Computed values

When triclinic TiCrAlScO6 (P1) is calculated with r2SCAN+U, the net magnetic moment is 0.0 μB/atom.
When monoclinic Li3Si (Cm) is calculated with DFT (PBE), the volume is 16 Å³/atom.
We ran hybrid DFT (HSE06) on monoclinic CdAs2P2 (P2_1/c) and found that its theoretical least direct gap is 1.01 eV.
When tetragonal MnPuH8 (P4/nnc) is calculated with PET-OMat, harmonic (on a structure that the potential relaxed and DFT didn't), the lowest optical phonon at Γ (negative if imaginary) by a learned potential is 61 cm⁻¹, the highest phonon at Γ without the LO shift by a learned potential is 1892 cm⁻¹, the lowest phonon among the waves that double the cell (negative if imaginary) by a learned potential is 48 cm⁻¹, the most imaginary phonon (negative, or 0 if there is none) by a learned potential is 0 cm⁻¹, the top of the phonon spectrum by a learned potential is 1892 cm⁻¹ and the mean phonon frequency by a learned potential is 894 cm⁻¹.
When orthorhombic AlLiGeO4 (Imma) is calculated with DFT (r2SCAN), the net magnetic moment is 0.0 μB/atom.
We ran r2SCAN+U fit to orders, Monte Carlo on tetragonal VMn2O6 (P4_2/mnm) (transition: Curie) and found that its Curie temperature by the fit to orders is 153 K.
When rhombohedral potassium hexafluoroantimonate (R-3) is calculated with DFT (r2SCAN), the volume is 18 Å³/atom.
We ran r2SCAN+U on monoclinic TcCr2Na2O6 (Cm) and found that its theoretical band gap is 2.3 eV.
When orthorhombic vanadium tetrasulfide (Cccm) is calculated with DFT (r2SCAN), the net magnetic moment is 0.0 μB/atom.
When rhombohedral MnSiTe3 (R-3) is calculated with r2SCAN+rVV10, the density is 5.50 g/cm³, the energy above competing phases is -22 meV/atom, the cohesive energy is 3.45 eV/atom and the states at Fermi level is 0.37 per eV per atom.
We ran r2SCAN+rVV10 on monoclinic Sc3Pt2Rb3S10 (Cm) and found that its formation energy is -1.5 eV/atom.
We ran a test of r2SCAN+U+rVV10's magnetic order (no splitting calculated) on orthorhombic MnZnCl4 (Cmcm) and found that its mean altermagnetic splitting in HSE06 is 0.000 eV.